Computed values

| Crystal | Symmetry | Method | R2SCAN gap with the coupling [eV] | observed |
|---|---|---|---|---|
| KLaIn$_2$Br$_6$ | R3 | r2SCAN + SOC | 3.17 | - |
| La$_2$ZnS$_4$ | Pnma | r2SCAN + SOC | 3.02 | - |
| SrTaF$_7$ | P2$_1$/m | r2SCAN + SOC | 6.27 | - |
| Cs$_4$PdP$_2$S$_8$ | P-1 | r2SCAN + SOC | 1.98 | - |
| SrCa$_2$WN$_4$ | Pbca | r2SCAN + SOC | 3.02 | - |
| BiMgO(AsO$_4$) | P-1 | r2SCAN + SOC | 3.79 | - |
| LiSnBr3 | Cmc21 | r2SCAN + SOC | 2.97 | - |
| Na3AuO2 | P42/mnm | r2SCAN + SOC | 1.97 | - |
| RbNaSr$_2$Br$_6$ | R3 | r2SCAN + SOC | 5.04 | - |
| 2H-AgAlO$_2$ | - | r2SCAN + SOC | 1.89 | AgAlO2 (orthorhombic β, Pna21): band gap 2.95 eV |
| Cs4CdF6 | R-3c | r2SCAN + SOC | 5.53 | - |
| C$_{13}$H$_8$N$_2$O$_5$ | Fdd2 | r2SCAN + SOC | 2.40 | - |
| C5H9CdClN2S3 | P-1 | r2SCAN + SOC | 4.18 | - |
| Li$_5$NbO$_5$ | C2/c | r2SCAN + SOC | 4.45 | - |
| layered double perovskite Cs$_4$CdSb$_2$Cl$_{12}$ | - | r2SCAN + SOC | 2.69 | - |
| KNa$_3$F$_4$ | Cmmm | r2SCAN + SOC | 6.86 | - |
| ZnKB3O6 | P-1 | r2SCAN + SOC | 5.13 | - |
| FeSbSe | P2$_1$/c | r2SCAN + SOC | 0.70 | - |
| La$_2$HgI$_6$ | P-31m | r2SCAN + SOC | 1.94 | - |
| CaPdF6 | P-31c | r2SCAN + SOC | 2.58 | - |
| Rb6Si10O23 | Amm2 | r2SCAN + SOC | 5.02 | - |
| BaAu$_2$F$_8$ | I-4 | r2SCAN + SOC | 2.89 | - |
| LiTlSeO$_4$ | P6$_3$ | r2SCAN + SOC | 4.39 | - |
| C$_{14}$H$_8$N$_2$O$_6$U | P-1 | r2SCAN + SOC | 1.24 | - |
| calcite-type ScBO$_3$ | - | r2SCAN + SOC | 4.81 | - |
| C$_3$H$_7$NO$_4$ | Pna2$_1$ | r2SCAN + SOC | 3.49 | - |
| SnSO4 | P21/c | r2SCAN + SOC | 4.70 | - |
| BaScO$_2$F | P4/mmm | r2SCAN + SOC | 3.61 | - |
| C$_{10}$H$_{22}$N$_4$S$_2$ | P2$_1$/c | r2SCAN + SOC | 4.57 | - |
| Sr$_3$HfTi$_2$O$_9$ | P-3m1 | r2SCAN + SOC | 2.67 | - |
| CsSbCl$_4$ | C2/m | r2SCAN + SOC | 3.65 | - |
| SrSO$_3$ | P2$_1$/m | r2SCAN + SOC | 4.93 | - |